DFT results

r2SCAN+SOC gives Ga1 Ir4 Mg1 Zn2 (P4/mmm) an energy of formation of -0.31 eV/atom.
LDA predicts that Sc2In3AlN6 (Cmmm) (on the lattice of Sc2Ga3AlN6) has a computed band gap of 1.61 eV.